DFT results

Ti4NiAg in P4/mmm was studied in r2SCAN, where its lowest optical phonon at the zone centre (negative if imaginary) equals 95.71 cm⁻¹.